Computed values

| crystal | system | functional | remark | result |
|---|---|---|---|---|
| a-InGaO (In:Ga = 1:2) | Ga atom (bonded to 4 O at 1.81 to 1.89 Å) (the highest in coupling of 3 such), defect-free, quenched sample 2 | HSE06 on r2SCAN geometries | such values missed their lab check; a learned potential made the glass; the sign means little, as η is near 1 | nuclear quadrupole coupling constant C_Q of ⁷¹Ga 11.2 MHz |
| a-In–Ga–Zn–O with cation ratio In:Ga:Zn = 2:1:1 | Ga atom (bonded to 4 O; 2.48 Å from the defect) at interstitial H (charge +1; as a hydroxyl; nearest metals Ga at 2.5 Å, Zn at 2.6 Å, In at 2.7 Å, Zn at 2.8 Å and In at 3.0 Å) | HSE06 on r2SCAN geometries | such values missed their lab check; a learned potential made the glass; includes a lasting rearrangement of the glass | nuclear quadrupole coupling constant C_Q of ⁷¹Ga 17.4 MHz |
| a-In–Ga–Zn–O with cation ratio In:Ga:Zn = 1:4:1 | Ga atom (bonded to 4 O; 3.26 Å from the defect) at interstitial H (charge -1; as H on metal; nearest metals In at 1.9 Å, In at 2.0 Å, Zn at 2.8 Å, In at 2.9 Å and Ga at 3.2 Å) | HSE06 on r2SCAN geometries | such values missed their lab check; a learned potential made the glass; usually not the lowest form at this charge; the sign means little, as η is near 1 | nuclear quadrupole coupling constant C_Q of ⁷¹Ga -14.9 MHz |
| amorphous Ga-Zn oxide (Ga:Zn = 2:1) | Ga atom (bonded to 4 O at 1.81 to 1.90 Å) (the higher in coupling of 2 such), defect-free, quenched sample 1 | DFT-r2SCAN | such values missed their lab check; a learned potential made the glass | nuclear quadrupole coupling constant C_Q of ⁷¹Ga 17.6 MHz; electric field gradient asymmetry parameter 0.86 |
| a-InGaO (In:Ga = 1:5) | Ga atom (bonded to 4 O; 2.55 Å from the defect) at interstitial H (charge +1; as a hydroxyl; nearest metals Ga at 2.4 Å, Ga at 2.5 Å, In at 2.7 Å, Ga at 2.8 Å and Ga at 3.0 Å) | DFT-r2SCAN | such values missed their lab check; a learned potential made the glass | nuclear quadrupole coupling constant C_Q of ⁷¹Ga 16.5 MHz; electric field gradient asymmetry parameter 0.60 |
| InGaZnO$_4$ (amorphous, low density, 5.24 g/cm³) | Ga atom (bonded to 4 O; 3.59 Å from the defect) at an O vacancy (charge 0; the missing O was bonded to 1 In, 1 Ga and 1 Zn; nearest metals Ga at 1.5 Å, Zn at 1.7 Å, In at 2.3 Å, Zn at 3.0 Å and Zn at 3.2 Å) | DFT-r2SCAN | such values missed their lab check; a learned potential made the glass; the structure isn't a minimum in HSE06 | nuclear quadrupole coupling constant C_Q of ⁷¹Ga -14.5 MHz; electric field gradient asymmetry parameter 0.32 |
| a-GaZnO (Ga:Zn = 5:1) | Ga atom (bonded to 5 O; 2.40 Å from the defect) at interstitial H (charge -1; as a hydroxyl; nearest metals Zn at 2.4 Å, Ga at 2.4 Å, Ga at 2.9 Å, Ga at 3.1 Å and Ga at 3.6 Å) | LAK on r2SCAN geometries | such values missed their lab check; a learned potential made the glass; metals trap two of the electrons, and in HSE06 such forms are almost never as stable as charge +1; includes a lasting rearrangement of the glass | nuclear quadrupole coupling constant C_Q of ⁷¹Ga -10.0 MHz |
| amorphous In-Ga-Zn oxide (In:Ga:Zn = 5:1:3) | Ga atom (bonded to 4 O; 2.79 Å from the defect) at an O vacancy (charge 0; the missing O was bonded to 2 In, 1 Ga and 1 Zn; nearest metals In at 1.6 Å, In at 2.0 Å, Zn at 2.5 Å, Ga at 2.8 Å and Zn at 3.6 Å) | DFT-r2SCAN | such values missed their lab check; a learned potential made the glass | nuclear quadrupole coupling constant C_Q of ⁷¹Ga 17.3 MHz; electric field gradient asymmetry parameter 0.68 |
| a-In–Ga–Zn–O with cation ratio In:Ga:Zn = 1:3:2 | Ga atom (bonded to 4 O at 1.84 to 1.94 Å), defect-free, quenched sample 3 | LAK on r2SCAN geometries | such values missed their lab check; a learned potential made the glass | nuclear quadrupole coupling constant C_Q of ⁷¹Ga 33.0 MHz |
| a-In–Ga–Zn–O with cation ratio In:Ga:Zn = 1:1:2 | Ga atom (bonded to 4 O; 3.84 Å from the defect) at an O vacancy holding one H (charge -1; as H on metal; the missing O was bonded to 1 Ga and 2 Zn; nearest metals Zn at 1.6 Å, Zn at 1.9 Å, Ga at 2.0 Å, Zn at 2.9 Å and Ga at 3.3 Å) | LAK on r2SCAN geometries | such values missed their lab check; a learned potential made the glass; it may ionize in a larger cell; metals trap two of the electrons, and in HSE06 such forms are almost never as stable as charge +1; the sign means little, as η is near 1 | nuclear quadrupole coupling constant C_Q of ⁷¹Ga 22.1 MHz |
| a-InGaO (In:Ga = 1:1) | Ga atom (bonded to 5 O at 1.82 to 2.22 Å), defect-free, quenched sample 2 | HSE06 on r2SCAN geometries | such values missed their lab check; a learned potential made the glass; the sign means little, as η is near 1 | nuclear quadrupole coupling constant C_Q of ⁷¹Ga -24.0 MHz |
| amorphous Ga2O3 | Ga atom (bonded to 4 O; 3.78 Å from the defect) at interstitial H (charge -1; as a hydroxyl; nearest metals Ga at 2.4 Å, Ga at 2.7 Å, Ga at 2.8 Å, Ga at 2.9 Å and Ga at 3.1 Å) | LAK on r2SCAN geometries | such values missed their lab check; a learned potential made the glass; metals trap two of the electrons, and in HSE06 such forms are almost never as stable as charge +1 | nuclear quadrupole coupling constant C_Q of ⁷¹Ga -12.2 MHz |
| a-InGaO (In:Ga = 2:1) | Ga atom (bonded to 5 O; to 4 O without the defect; 3.54 Å from the defect) at an O vacancy holding one H (charge -1; as H on metal; the missing O was bonded to 3 In and 1 Ga; nearest metals In at 1.7 Å, Ga at 2.2 Å, In at 2.2 Å, Ga at 2.5 Å and Ga at 3.5 Å) | DFT-r2SCAN | such values missed their lab check; a learned potential made the glass; metals trap two of the electrons, and in HSE06 such forms are almost never as stable as charge +1 | nuclear quadrupole coupling constant C_Q of ⁷¹Ga -17.4 MHz; electric field gradient asymmetry parameter 0.82 |
| amorphous In-Ga-Zn oxide (In:Ga:Zn = 2:1:2) | Ga atom (bonded to 4 O; 3.35 Å from the defect) at an O vacancy holding one H (charge -1; as H on metal; the missing O was bonded to 3 In and 1 Ga; nearest metals Ga at 1.6 Å, In at 2.2 Å, In at 2.4 Å, In at 2.5 Å and Ga at 3.4 Å) | LAK on r2SCAN geometries | such values missed their lab check; a learned potential made the glass; it may ionize in a larger cell; metals trap two of the electrons, and in HSE06 such forms are almost never as stable as charge +1; includes a lasting rearrangement of the glass | nuclear quadrupole coupling constant C_Q of ⁷¹Ga 21.3 MHz |
| amorphous In-Ga-Zn oxide (In:Ga:Zn = 1:2:1) | Ga atom (bonded to 5 O; 3.88 Å from the defect) at interstitial H (charge -1; as a hydroxyl; nearest metals Ga at 2.5 Å, Ga at 2.6 Å, Ga at 2.6 Å, In at 2.7 Å and Ga at 3.4 Å) | HSE06 on r2SCAN geometries | such values missed their lab check; a learned potential made the glass; metals trap two of the electrons, and in HSE06 such forms are almost never as stable as charge +1; includes a lasting rearrangement of the glass; the sign means little, as η is near 1 | nuclear quadrupole coupling constant C_Q of ⁷¹Ga 10.4 MHz |
| a-In–Ga–Zn–O with cation ratio In:Ga:Zn = 4:2:3 | Ga atom (neighbours O at 1.82, 1.87 and 1.89 Å; H at 1.58 Å; nearest metal Zn at 3.20 Å; 1.58 Å from the defect) at an O vacancy holding one H (charge -1; as H on metal; the missing O was bonded to 1 In, 1 Ga and 2 Zn; nearest metals In at 1.4 Å, In at 2.1 Å, In at 2.1 Å, Zn at 3.0 Å and Ga at 3.4 Å) | HSE06 on r2SCAN geometries | such values missed their lab check; a learned potential made the glass; metals trap two of the electrons, and in HSE06 such forms are almost never as stable as charge +1 | nuclear quadrupole coupling constant C_Q of ⁷¹Ga 17.6 MHz; electric field gradient asymmetry parameter 0.67 |